First-principles data

We ran PBEsol on the (100) surface of CuGaO2 (Pna21) (8.0 Å film) and found that its ionization potential (IP) is 5.25 eV.
When the (11-20) surface of NaNbO3 (R3c) (5.4 Å film) is calculated with LDA, the ionization potential (IP) is 5.93 eV.
When the (110) surface of PbSnTe2 (P4/mmm) (12.7 Å film) is calculated with PBEsol, the ionization potential (IP) is 4.22 eV.
When the (10-10) facet of LaYO3 (lanthanum yttrium oxide) (R32, #155) (film thickness 5.2 Å) is calculated with r2SCAN, the ionization potential (IP) is 4.20 eV.
We ran PBEsol on V(Se)[0] (site 2 of 3) in a sheet of Ge4SSe3 (periodic cell with 32 atoms) (remark: doubtful: the k-points may have missed a band edge, or a crossing of bands) and found that its ionization potential (IP) is 4.45 eV.
When the (11-20) facet of PbSnTe3 (lead tin telluride) (R3m, #160) (film thickness 4.3 Å) is calculated with PBE, the ionization potential (IP) is 4.83 eV.
We ran HSE06@PBE on the (1 1 0) facet of Ta2O5 (tantalum oxide) (Cmmm, #65) (film thickness 7.4 Å) and found that its ionization potential (IP) is 7.92 eV.
We ran r2SCAN+rVV10 on the (0 1 0) facet of HfSnO4 (hafnium tin oxide) (Cmmm, #65) (film thickness 13.8 Å) and found that its ionization potential (IP) is 7.67 eV.
We ran PBE on the (1 1 1) facet of K2PdCl6 (potassium palladium chloride) (Fm-3m, #225) (film thickness 5.7 Å) and found that its ionization potential (IP) is 6.87 eV.
We ran WC on a (001)-cut slab of Li4NH (approximately 10 Å thick, with Ag on the outermost Li sites) and found that its ionization potential (IP) is 4.79 eV.
When a 2D sheet of HfS3 (hafnium sulfide) (P21/m, #11) (2-layer stack) is calculated with LDA, the ionization potential (IP) is 5.89 eV.
When the (11-20) facet of In2Al3P2As3 (R3m, #160) (film thickness 8.1 Å) is calculated with PBE+D3(BJ), the ionization potential (IP) is 5.20 eV.
We ran HSE06@PBE on a 2D sheet of In2SeS (R3m, #160) (4-layer stack) (remark: doubtful) and found that its ionization potential (IP) is 6.30 eV.
We ran PBE+D3 on a 2D sheet of InTe (indium telluride) (P63/mmc, #194) (2-layer stack) and found that its ionization potential (IP) is 4.99 eV.
When a 2D sheet of Bi3SbO2S4 is calculated with r2SCAN (remark: doubtful), the ionization potential (IP) is 5.60 eV.
When a 2D sheet of CdCl2-type CoCl2 (1 layer thick) is calculated with MS2, the ionization potential (IP) is 6.93 eV.